DFT results

| formula | space group | system | theory | remark | conduction-band effective mass [mₑ] |
|---|---|---|---|---|---|
| CClN | I4mm, No. 107 | under 1.5 GPa pressure | r²SCAN | - | 1.16 |
| Cs2PbO2 | P-1, No. 2 | - | PBEsol | - | 0.77 |
| ordered W0.25Mo0.75S1.75Te0.25 | P3m1, No. 156 | - | r2SCAN+D3(BJ) | - | 0.42 |
| KMgBiI6 | P312 | - | TASK | - | 2.16 |
| BaZnGe2O6 | R-3, No. 148 | - | PBEsol | - | 0.37 |
| wolframite-type indium orthovanadate | P2/c, No. 13 | - | optB88-vdW | - | 2.42 |
| Na3NbSe2Te2 | Fmm2, No. 42 | - | optB88-vdW | - | 0.77 |
| CsHgGaF6 | P312, No. 149 | - | PBEsol | - | 0.76 |
| BiSbOSe2 | Cmc21, No. 36 | fixed BiSbOS2 cell | PBEsol | - | 0.31 |
| LiCa2AgCl6 | R3, No. 146 | biaxially strained by +2% in the (0001) plane | AM05 | - | 0.53 |
| carbon bisulfide (CS2) | P42/mnm, No. 136 | - | rev-vdW-DF2 | doubtful | 1.20 |
| ilmenite-type ZnSnO3 | R-3 | -0.5% uniaxial strain along [0001] | LDA | - | 0.18 |